First-principles data

[r²SCAN+rVV10] amorphous TiO2, reaction Ti-O + H2S → Ti-SH + H-O of one molecule with one Ti-O bond, at one 1.96 Å bond picked as typical, with the attacked Ti bonded to 6 O, and the leaving O to 3 Ti at angles of 99° and 102° to the bond, in the product (remark: a learned potential made the glass; other bonds change too; the attacked bond doesn't fully break): Bader charge on the attacked Ti atom = 2.28 e, Bader charge on the leaving O atom = -1.28 e, Bader charge of the sulfur from the molecule = -0.47 e, q_Bader(transferred H) = 0.66 e